NbTi (Pm-3m, no. 221); MACE-MPA-0 (machine-learned potential); energy of mixing from Nb and Ti in the Im-3m structure 33.07 meV/atom